Crystal  Method  Remark  Result
InGaAs2(100) [zincblende (110)]/GaSb(110) junction  HSE06  not checked against measurements  valence offset (film less substrate) -0.59 eV; conduction offset (film less substrate) -0.66 eV
TiB2 on InAlAs2(001)  r2SCAN with HSE06 band edges  this method failed a lab check: a barrier's change between two contacts on one III–V crystal; this method failed a lab check: a barrier's change between two nitrides or other such compounds on Si or Ge  electron barrier 0.50 eV; hole barrier 0.86 eV
interface between Ni(001) and V2O5(001)  r2SCAN+rVV10  -  spacing 1.37 Å
film of MgTe2(100) on SrO2(001)  r2SCAN+rVV10  -  work of separation 0.32 J/m²; shortest distance across 3.15 Å; interface dipole 0.34 eV
Bi(0001) on Sr-ended SrVO3(001) (cubic perovskite structure)  r2SCAN+rVV10  -  work of separation 0.55 J/m²; work of adhesion (at most twice the metal's surface energy) 0.55 J/m²; contact angle 39 degrees
β-AlInxGa1−xO3 (x = 0.25)/β-(AlxGa1−x)2O3 (x = 0.125) heterojunction, pseudomorphic on β-AlIn0.25Ga0.75O3(−201)  a dielectric-dependent hybrid + spin-orbit coupling  -  electron barrier from the first layer into the second -0.472 eV; calculated first layer's gap 5.769 eV; calculated second layer's gap 5.293 eV
film of NbSe2(0001) on WS2(0001)  r2SCAN+rVV10  this method failed a lab check: work of separation  work of separation 0.32 J/m²
Y on BAs(110)  r2SCAN with HSE06 band edges  this method failed a lab check: a barrier's change between two contacts on one III–V crystal; this method failed a lab check: a barrier's change between two nitrides or other such compounds on Si or Ge  electron barrier 1.52 eV; hole barrier 0.24 eV
F-43m CdS(100) on P-4m2 AlGaAs2(001) [zincblende (100)], fit 4  HSE06  not checked against measurements  valence offset (film less substrate) -1.10 eV; conduction offset (film less substrate) -0.76 eV
crystalline Hf3WC4/amorphous HfSiO4 interface, with 7 O/nm² at the interface  r2SCAN  a learned potential made the glass  work function of the parted electrode 4.925 eV
Y5Si3 contact on Si(001), with Be segregation  r2SCAN  -  interface energy 0.35 J/m²
MgAl2C2(0001)/SnF4(001) junction  r2SCAN+rVV10 with HSE06 band edges  -  valence offset (film less substrate) 4.13 eV; conduction offset (film less substrate) 1.11 eV